Computed values

interstitial H near the interface of SiO2 on 4H-SiC(11-20), 2.2 Å into the amorphous SiO2 from interface 1, bonded to 1 O at charge +1, bonded to 1 O at charge -1 by hybrid DFT (HSE06) (remark: one site in one model; the defect moves or rebonds away from this site; the H stays a proton, with its electrons on the stack's own atoms) → spin-only total magnetic moment of the supercell, charge state 0 1 μB, d(H–O), shortest bond of the H atom, q = 0 0.964 Å, IAO charge of the H atom, charge state 0 0.41 e, largest local magnetic moment by Hirshfeld analysis, on Si, charge state 0 0.55 μB
monoclinic GaAl7N8 [Cm, monoclinic], lithium at the gallium position, ordered alloy, under the most favorable growth conditions for the defect, Δμ_Li = -0.56 eV and Δμ_Ga = -0.27 eV relative to the elemental phases by r2SCAN with HSE06 band edges + a polaron self-interaction correction (remark: not checked against measurements) → formation energy at the VBM for charge state -1 5.57 eV
amorphous In-Ga-Zn-O (In:Ga:Zn = 4:1:1), In atom (neighbours O at 2.09, 2.11, 2.16 and 2.25 Å; H at 1.77 Å; nearest metal In at 3.21 Å; 1.77 Å from the defect) at interstitial H (charge -1; as H on metal; nearest metals In at 1.8 Å, Zn at 2.0 Å, In at 2.6 Å, Ga at 3.0 Å and Ga at 3.2 Å) by HSE06 ΔSCF on r2SCAN geometries (remark: not checked against measurements; a learned potential made the glass; usually not the lowest form at this charge; without the cell's charged background, about 0.2 eV higher per unit of positive charge) → ΔBE(In 3d) relative to the In mean in the defect-free film 0.21 eV
(101) surface of α-cristobalite SiO2 with a single-silanol density of 4.9 nm⁻², Cr atom (in CrHO3; bonded to 3 O, and to O of the surface) of the adsorbed product of the step O-CrO2Cl* + H2O → O-CrO2(OH)* + HCl (earlier: CrO2Cl2 binds at O-H and loses Cl as HCl), coverage 0.61 × 10¹⁴ cm⁻² by r2SCAN ΔSCF on r2SCAN+rVV10 geometries (remark: not checked against measurements; the product may have lower forms; less sure, as electrons probably drifted into a level that the hole pulls down; less sure for a transition metal in a compound) → binding-energy shift ΔEB of the Cr 2p3/2 level from that of Cr bound to 2 O and 2 Cl in gaseous CrO2Cl2 -1.00 eV, ΔBE_final(Cr 2p3/2) (screening term, vs Cr bonded to 2 O and 2 Cl in gas-phase CrO2Cl2) -0.63 eV
dissociation of adsorbed HCOOH into adsorbed CHOH and O on Cl-precovered Ru(0001) (5.9 Cl atoms per nm²), supercell area of 1.02 nm² by harmonic transition-state theory on optB88-vdW//rev-vdW-DF2 (remark: the same calculation in rev-vdW-DF2 missed its lab check on clean surfaces' barriers) → log10(k1/s⁻¹), forward step, T = 200 °C 0.4, log10(k1/s⁻¹), forward step, T = 300 °C 2.5, log10(k1/s⁻¹), forward step, T = 400 °C 3.9
sinoite (disilicon dinitride oxide), carbon at the nitrogen position adjacent to carbon at the nitrogen position, charge -1, spin 1/2, about C1 symmetry, nucleus: Si with 1 O at 1.64 Å, 2 N at 1.72 to 1.73 Å and 1 C at 1.79 Å, 1.79 Å from the atom with the most spin by PBEsol on HSE06 geometries → spin-up minus spin-down electron count in the atom's Voronoi cell 0.020 electrons
AlSb (aluminum antimonide), zinc interstitial, electrically neutral, 1x10^20 defects/cc by PBEsol (partly with r2SCAN force constants) + T-matrix and Boltzmann transport (remark: the same calculation in r2SCAN missed its lab check) → relative decrease in lattice thermal conductivity κL at room temperature 49 %, increase in thermal resistivity at room temperature 24 m K/kW
amorphous InGaO_x (In/Ga = 2/1), In atom (neighbours O at 2.14, 2.17, 2.19, 2.23, 2.30 and 2.34 Å; nearest metal In at 3.10 Å; 2.68 Å from the defect) at interstitial H (charge +1; as a hydroxyl; nearest metals In at 2.4 Å, In at 2.4 Å, In at 2.7 Å, Ga at 2.7 Å and Ga at 2.9 Å) by DFT (r2SCAN) (remark: such values missed their lab check, which had only other elements; a learned potential made the glass) → ¹¹⁵In quadrupolar coupling constant C_Q 52 MHz, quadrupole asymmetry parameter η 0.50